First-principles data

We ran r2SCAN+rVV10 on fluorinated α-Al₂O₃ (0001) surface with 15.3 bridging F/nm², after uptake of 5.8 HF/nm² (1.37 nm² supercell) (remark: a rebuilt layer, which a real surface needn't reach; from a provisional projection) and found that its mean ICOHP before surface modification of the Al–F and Al–O backbonds that stay unbroken (surface Al that binds 1 of the added F atoms) is -4.71 eV and its mean ICOHP of the retained back-bonds between surface Al bound to 1 newly introduced F and its F and O neighbours, following modification is -5.08 eV. We ran r2SCAN+rVV10 on HF-adsorbed fluorinated rutile TiO₂(110) (rearranged, terminal + bridging F, 5.2 HF/nm²) (1.15 nm² supercell) (remark: a rebuilt layer, which a real surface needn't reach; from a provisional projection; sensitive to the slab's thickness) and found that its mean ICOHP before surface modification of the Ti–F and Ti–O backbonds that stay unbroken (surface Ti that binds 1 of the added F atoms) is -4.01 eV and its mean ICOHP of the retained back-bonds between surface Ti bound to 1 newly introduced F and its F and O neighbours, following modification is -4.62 eV.